Computed values

A Zn atom (neighbours O at 1.87, 1.90, 1.96 and 2.32 Å; nearest metal Ga at 3.08 Å; 3.24 Å from the defect) at an O vacancy holding one H (charge 0; as H on metal; the missing O was bonded to 1 In, 1 Ga and 1 Zn; nearest metals Ga at 1.8 Å, Zn at 2.1 Å, In at 2.5 Å, Zn at 2.7 Å and Zn at 3.2 Å) in InGaZnO₄ (amorphous) was studied in LAK on r²SCAN geometries (remark: a learned potential made the glass; it may ionize in a larger cell; this form is never the stable one in HSE06), where its site-projected s spin magnetisation (PAW sphere) equals 0.006 electrons, its p-projected spin density integrated over the atomic PAW sphere equals 0.005 electrons and its d-projected spin population within the atomic PAW sphere equals 0.002 electrons.